First-principles data

Compound, Space group, System, Theory, Remark, Result
bare TiSi2(001) in the C54 phase, -, "HfCl4 adsorbed on a full inhibitor layer of butanethiol (bound by BuSH → C4H9S* + H*; 5.1 per nm²), 1.57 nm² cell, gas at 10 Pa", transition-state theory on optB88-vdW//r2SCAN+rVV10, not checked against measurements; the slab has a lower form; with estimated vibrations, "log10 θeq of the intact molecule at 250 °C, neglecting reactions -8.1"
a-Al2O3 with OH coverage of 7.2 nm⁻², -, "C atom (bonded to O and 2 C; C-O 1.25 Å, C-C 1.39 to 1.54 Å) of intact adsorbed hexafluoroacetylacetone (enol), coverage 0.90 per nm²", HSE06 ΔSCF on r2SCAN+rVV10 geometries, "its lab check passed, but had no case like this; one small patch, and a learned potential made the glass; the surface is metastable, as it has a lower form; less sure, as electrons probably drifted into a level that the hole pulls down", BE(C 1s) relative to E_vac of the surface prior to adsorption (single-line experimental calibration) 293.38 eV
gas-phase reaction e + TaH2F2 → TaH2F + F⁺ + 2e, -, -, B2GP-PLYP-D3(BJ)//ωB97X-D3(BJ), not checked against measurements, thermochemical threshold Eth(0 K) 24.05 eV
β-Si3N4(0001) substrate with 6.0 OH sites/nm² and 6.0 NH sites/nm², -, "ordered monolayer of the silanetriol C6H8O3Si (O-H* + R-Si(OH)3 → O-Si(OH)2R* + H2O, R = phenyl), 2 molecules per nm², 1 per cell", r2SCAN+rVV10 on rev-vdW-DF2 geometries, not checked against measurements; the silanes aren't cross-linked, energy of reaction per attached molecule starting from the unfunctionalised substrate and the gas (negative if downhill) -1.00 eV
Cl-terminated Ge(110), -, "reaction SiH4(g) + Cl* → H* + SiH3Cl(g) (exchange with a surface group; the two bonds swap partners) at a surface Ge atom, 1.36 nm² cell", transition-state theory on rev-vdW-DF2//r2SCAN+rVV10, not checked against measurements; includes the strain of a crowded layer, "log₁₀ of the rate of crossing the barrier from the gas, per free site, in s⁻¹, at p = 1 Torr and T = 300 °C -10.7; log₁₀ of the rate of crossing the barrier from the gas, per free site, in s⁻¹, at p = 1 Torr and T = 400 °C -8.7; log₁₀ of the rate of crossing the barrier from the gas, per free site, in s⁻¹, at p = 1 Torr and T = 500 °C -7.2; log10 k_ads→TS (k in s⁻¹) at 300 °C -4.7; log10 k_ads→TS (k in s⁻¹) at 400 °C -2.5; log10 k_ads→TS (k in s⁻¹) at 500 °C -0.8"
2H-WS2, P63/mmc, "F on S's site, with the pure elements as reservoirs", rev-vdW-DF2 with HSE06 band edges, not checked against measurements, midgap formation energy 0.02 eV; most stable charge state with the Fermi level at midgap 1 e
a-InGaZnO4, -, "In atom (bonded to 6 O at 2.05 to 2.50 Å), defect-free, quenched sample 4", r2SCAN with semicore states, "such values missed their lab check, which had only other elements; a learned potential made the glass", quadrupole coupling constant C_Q of ¹¹⁵In -130 MHz
Si, -, "interstitial Al atom, charge +2, spin 1/2, about Td symmetry, nucleus: Si with 4 Si at 2.35 to 2.36 Å, 4.54 Å from the atom with the most spin, mean of 12 alike", PBEsol on HSE06 geometries, another electronic state than HSE06's; not a gapped ground state in this method, ∫(ρ↑ − ρ↓) dV over the atom's Voronoi cell 0.004 electrons
subsurface interstitial N under the ferromagnetic Co(0001) surface, -, "2.1 N atoms/nm², most stable site 2.15 to 4.3 Å deep", r2SCAN+rVV10 on rescaled rev-vdW-DF2 geometries, the same calculation in rev-vdW-DF2 missed its lab check on pure metals, reaction energy ΔE for NH3(g) → absorbed N + 3/2 H2(g) (ΔE < 0 exothermic) 1.66 eV; energy referenced to nitrogen adsorbed on the surface 0.82 eV
m-O2Zr, -, "O–H complex (O_i–H_i), charge -1, C1 symmetry, local vibrational mode: the highest of 3, mainly a stretch of O-H", r2SCAN, -, H→D isotope shift of the defect's harmonic vibrational frequency -994.9 1/cm; harmonic isotopic frequency ratio ω_H/ωD (D substituted for the H atom of the defect) 1.375; ν_harm(¹⁸O) − ν_harm(¹⁶O) for isotopic substitution of the defect O -11.6 1/cm
"aqueous conversion of [Bi(C2H3N3)(H2O)7]³⁺ (square antiprismatic, singlet, ligand bound by 1 ring N, protonated at ring N) to [Bi(C2H3N3)(H2O)6]³⁺ (pentagonal bipyramidal, singlet, ligand bound by 1 ring N, protonated at ring N)", -, "balanced by liquid water; ligand, in any protonation state: 1,2,4-triazole", r2SCAN-D4/SMD//B3LYP-D4 with no outer waters, not checked against measurements, change in standard Gibbs free energy at 25 °C 18.3 kJ/mol
ordered Hf0.5Zr0.5O2, Pc, "interstitial H atom, net spin 0 μB at charge +1 and 1 μB at charge 0", HSE06, one charge is never the lowest (negative U); the host also self-traps holes; such values missed their lab check, emission bandwidth at 0 K for hole capture by a center of charge 0 0.63 eV
"loss of one O atom from adsorbed MoO2Cl2 to the Mo(110) surface, leaving MoOCl2* and O*, at a chlorine precoverage of 5.3 atoms per nm²", -, 1.12 nm² cell, harmonic transition-state theory on rev-vdW-DF2, "this method missed its lab check on clean surfaces' barriers; the layer rearranges into a higher form than its reference, and a lower one may exist; may be too fast, as any rise to the separated fragments isn't counted", "log10 γ (reaction probability per gas-phase collision with the surface, no blocking by the layer, 300 °C) 0.0"
m-HfO2, -, "vacancy–In complex (V_O–In_Hf), on the O site with 3 Hf neighbours at a mean 2.08 Å, net spin 0 μB at charge -1 and 1 μB at charge -2", DD-r2SCAN, the host also self-traps holes; such values missed their lab check, vertical photoluminescence energy for hole capture at charge -2 5.04 eV
CH2NH2* → CHNH2* + H* on the Si-terminated (10-11) surface of hexagonal MoSi2, -, -, r2SCAN+rVV10//rev-vdW-DF2, the same calculation in rev-vdW-DF2 missed its lab check; the surface itself rearranges, Ea from the adsorbed reactant 0.86 eV
Si–O bond cleavage by H2O in the PSG cluster model Si(OH)3-OPO(OH)2 in aqueous solution, -, "3 further explicit waters, in pure water, associative path", ωB97M-V/C-PCM//B3LYP-D4, "this method missed its lab check; in ωB97M-V/SMD it lies below a neighboring minimum, so is no barrier from that side", Gibbs free energy change at 25 °C from the separated reactants to transition state 1 (Si-O bond-forming step) 9.6 kJ/mol
methylated amorphous SiO2 with 2.8 Si-CH3/nm² and 1.4 OH/nm² (model of SiOCH), -, "reaction O-[C3H9Si]* + Ru(EtCp)(NC4H4) → O-Ru(NC4H4)* + [C3H9Si]EtCp (Ru(EtCp)(NC4H4) = (ethylcyclopentadienyl)(pyrrolyl)ruthenium) at a full inhibitor layer of (dimethylamino)trimethylsilane (bound by SiMe3(NMe2) + H* → SiC3H9* + C2H7N; 0.7 per nm²), 1.45 nm² cell, gas at 10 Pa", transition-state theory on optB88-vdW//r2SCAN+rVV10, "not checked against measurements; a higher saddle may lie on the way; from a constrained structure, not a true saddle; one patch of a glass that a learned potential made; the slab may have a lower form; with estimated vibrations", log10 of the rate constant from the adsorbed state in s⁻¹ at 250 °C -30.7
amorphous In-Ga-Zn oxide (In:Ga:Zn = 5:1:6), -, "O atom (bonded to 2 In and 2 Zn; 3.80 Å from the defect) at an O vacancy holding two H (charge 0; as two H on metals; the missing O was bonded to 1 In and 3 Zn; nearest metals Zn at 1.9 Å, Zn at 1.9 Å, In at 2.1 Å, Zn at 2.2 Å and In at 3.6 Å)", r2SCAN, such values missed their lab check; a learned potential made the glass, ¹⁷O C_Q -3.27 MHz; asymmetry parameter of the nuclear quadrupole interaction 0.10
"In-Ga-Zn oxide (amorphous, 1:4:1 metal atomic ratio)", -, "Zn atom (bonded to 4 O; 2.62 Å from the defect) at interstitial H (charge -1; as a hydroxyl; nearest metals Ga at 2.4 Å, Zn at 2.6 Å, In at 2.8 Å, In at 2.9 Å and Ga at 3.2 Å)", HSE06 on r2SCAN geometries, "such values missed their lab check; a learned potential made the glass; metals trap two of the electrons, and in HSE06 such forms are almost never as stable as charge +1", zinc-67 quadrupolar coupling C_Q 25.5 MHz
"AlN(0001), with NH2 on three in four of the top Al atoms and NH3 on the rest", -, "tetrakis(dimethylamido)molybdenum adsorbed, 1.00 nm² cell", transition-state theory on HSE06-D3(BJ)//r2SCAN+rVV10, not checked against measurements; the polar slab has an unscreened field, Arrhenius Ea for molecular desorption at 250 °C 0.60 eV; common logarithm of k_des in s⁻¹ for the molecularly adsorbed species leaving intact at 150 °C 10.2; common logarithm of k_des in s⁻¹ for the molecularly adsorbed species leaving intact at 250 °C 11.6; common logarithm of k_des in s⁻¹ for the molecularly adsorbed species leaving intact at 350 °C 12.5; common logarithm of k_des in s⁻¹ for the molecularly adsorbed species leaving intact at 450 °C 13.2
"TiN(100) surface, no adsorbates or surface termination groups", -, "reaction SiH(NMe2)3 → SiH(NMe2)2* + NMe2* (dissociative adsorption), 1.16 nm² cell", rev-vdW-DF2//r2SCAN+rVV10, r2SCAN+rVV10 missed its lab check on barriers; its electronic state is in doubt, "activation barrier from the adsorbed state 0.21 eV; apparent barrier referenced to separated reactants -0.84 eV; backward reaction barrier 0.05 eV; energetic span δE, max(Ej − Ei) with state j after state i 0.21 eV"
(0001) face of bare ruthenium, -, "ordered monolayer of the thiol C12H26S (R-SH → RS* + ½ H2, R = dodecyl), 3.97 molecules per nm², 1 per cell", optB88-vdW on rev-vdW-DF2 geometries, this kind of calculation missed its lab check; such changes were mostly too negative; noisy by about 0.05 eV, ΔΦ -1.49 eV
gaseous EtCp⁺, -, "triplet, cation of: ethylcyclopentadienyl radical", ωB97X-D3(BJ), a ground state's spin is unsure, shortest C–H bond length 1.092 angstrom; longest C–H bond length 1.108 angstrom; shortest bond distance r(C–C) 1.412 angstrom; max. bond length d(C-C) 1.525 angstrom
"Si-centred dangling bond with O₂Si back-bonds near the interface of SiO2 on Si(001), model #2", -, "0.9 Å into the amorphous SiO2 from interface 1, total charge 0, reaction: Si-H → bare Si + H in a nearby bond", RPBE + transition-state theory with a kT/h prefactor, "one path at one site in one model; more than one step, with one saddle converged; the same calculation in HSE06 missed its lab check", "log10(kf/s⁻¹) with zero-point energy correction at 125 °C -22.7; log10(kf/s⁻¹) with zero-point energy correction at 400 °C -7.9; log10 k_−1 (k_−1 in s⁻¹, reverse step, ZPE-corrected) at 125 °C 9.1; log10 k_−1 (k_−1 in s⁻¹, reverse step, ZPE-corrected) at 400 °C 10.9"